rhombohedral scandium aluminate (No. 155) by HSE06 → calculated direct band gap 6.503 eV
orthorhombic bismuth niobate (No. 65) by PBEsol → crystallographic density Dx 7.225 g cm⁻³, mean NN distance 2.035 Å, lattice parameter along the a axis 7.177 Å, unit-cell edge length b 7.274 Å, c 3.222 Å, avg. NN distance at the Nb site (6 neighbors) 2.011 Å; vs experiment: BiNbO4 (phase not stated): density 7.297 g/cm³ (from XRD lattice parameters)
orthorhombic BC2N (No. 25), uniaxially strained by +4.5% along [010] by LDA → calculated band gap 1.3 eV; vs experiment: unstrained BC2N (phase not stated): band gap 2.0 eV
Ta2Nb2CN3 (Cm), +1.5% uniaxial strain along [100] by PET-MAD-S 1.6 (machine-learned potential) → elastic strain energy 2.007 meV atom⁻¹, axial stress under uniaxial loading (tensile positive) 3.820 GPa